Simulation summary

With HSE06, we obtain for TiCo$_{2}$Sn (P4/mmm) (-0.5% biaxial strain parallel to (001)) (remark: doubtful) a total magnetic moment per atom of 0.51 μB per atom. Measurements on unstrained TiCo2Sn (phase not stated) find a saturation moment per atom of 0.492 μB (5 K, SQUID magnetometry).
Calculations on Li2MoF6 (P312) (-1.5% biaxial strain in the (0001) plane) with GGA-PBEsol yield a total magnetic moment per atom of 0.22 μB per atom.
Calculations on UIr3B2 (P6/mmm) with LDA yield a total magnetic moment per atom of 0.30 μB per atom.
Calculations on Co$_{5}$PbGe (P4/mmm) with GGA-PBEsol yield a total magnetic moment per atom of 0.68 μB per atom.
Calculations on MnNbSe$_{3}$ (P2$_{1}$/m) with HSE06 yield a total magnetic moment per atom of 0.00 μB per atom.
Calculations on MnGa$_{4}$ (Im-3m) with rVV10 (remark: not the ground state) yield a total magnetic moment per atom of 0.12 μB per atom.
With GGA-PBEsol, we obtain for FeNbGe$_{2}$ (Pmmn) (90° magnetic spiral) a total magnetic moment per atom of 0.00 μB per atom.
Calculations on KVO$_{2}$ (C2/m) with vdW-DF2 yield a total magnetic moment per atom of 0.00 μB per atom.
Calculations on Y$_{2}$Rh$_{2}$Co (Immm) (pressurized to 15 GPa) with r²SCAN yield a total magnetic moment per atom of 0.37 μB per atom.
With GGA-PBEsol, we obtain for RuWO$_{5}$ (C2/c) a total magnetic moment per atom of 0.05 μB per atom.
With r²SCAN, we obtain for Ru$_{3}$CoAgAl$_{4}$ (Fmm2) (+3.6% biaxial strain in (001), no Poisson relaxation) a total magnetic moment per atom of 0.32 μB per atom.
Calculations on Fe2Pt3Pd7 (C2/m) (+3.6% shear strain between [010] and [100]) with mTASK yield a total magnetic moment per atom of 0.84 μB per atom.
With LDA, we obtain for AgCo$_{4}$ (I4/m) (-1.5% biaxial strain parallel to (001)) a total magnetic moment per atom of 1.28 μB per atom.
Calculations on Ba3V2O7 (I4/mmm) with r²SCAN yield a total magnetic moment per atom of 0.17 μB per atom.
With r²SCAN+SOC, we obtain for D019 Fe$_{3}$Ge a total magnetic moment per atom of 1.82 μB per atom. As measured, it has a saturation moment per atom of 1.65 μB (ε (hexagonal)).
Calculations on Re4Fe2PtNi3 (P4mm) with r²SCAN+SOC yield a total magnetic moment per atom of 0.49 μB per atom.
Calculations on LaCrC$_{2}$ (Amm2) (pressurized to 8 GPa) with PBEsol+SOC yield a total magnetic moment per atom of 0.28 μB per atom.
With TPSS, we obtain for WFe$_{3}$ (P4/mmm) a total magnetic moment per atom of 1.54 μB per atom.
With HSE06, we obtain for Ru3RhCo6 (P3m1) (+1.5% uniaxial strain along [1-100]) (remark: doubtful) a total magnetic moment per atom of 1.50 μB per atom.
With r²SCAN, we obtain for Co$_{3}$Cu$_{7}$ (C2/m) a total magnetic moment per atom of 0.53 μB per atom.
With Hartree-Fock, we obtain for cubic perovskite TlNiF$_{3}$ (+2% biaxial strain in (110), no Poisson relaxation) a total magnetic moment per atom of 0.00 μB per atom. When unstrained TlNiF3 (6H, P63/mmc) is measured, the saturation moment per atom is 0.084 μB (77 K).
Calculations on Ba$_{4}$Co$_{2}$AuZn (P-6m2) with r²SCAN+rVV10 yield a total magnetic moment per atom of 0.40 μB per atom.
With r²SCAN, we obtain for CuZn2P2O8 (P-1) (-3.6% biaxial strain in the (100) plane, other dimensions held) a total magnetic moment per atom of 0.08 μB per atom.
Calculations on CuCr2Te4 (Fd-3m) (spins tetrahedral) with LDA yield a total magnetic moment per atom of 0.00 μB per atom. In experiments on CuCr2Te4 (normal spinel, Fd-3m), the saturation moment per atom is 0.704 μB.
Calculations on RbPrO$_{2}$ (R-3m) with HSE06 yield a total magnetic moment per atom of 0.50 μB per atom.
With PBEsol+SOC, we obtain for Eu$_{2}$Pt (Fm-3m) a total magnetic moment per atom of 4.62 μB per atom.
With r²SCAN, we obtain for CoNiAgCu (Pmm2) (+1% uniaxial strain along [001]) a total magnetic moment per atom of 0.64 μB per atom.
With r²SCAN, we obtain for FeAg3C6N6 (P-31m) a total magnetic moment per atom of 0.06 μB per atom.
With GGA-PBEsol, we obtain for FeCo$_{3}$Zn$_{4}$ (P4/mmm) (+3% biaxial strain in (001), no Poisson relaxation) a total magnetic moment per atom of 0.70 μB per atom.
With GGA-PBEsol, we obtain for FeAu12In3 (P4/mmm) a total magnetic moment per atom of 0.19 μB per atom.
Calculations on KVF$_{2}$Cl$_{2}$ (P4/mmm) with vdW-DF-cx yield a total magnetic moment per atom of 0.33 μB per atom.
Calculations on Fe$_{2}$CoNi (P4/mmm) (-4.5% biaxial strain parallel to (110)) with LDA (VWN) yield a total magnetic moment per atom of 1.84 μB per atom.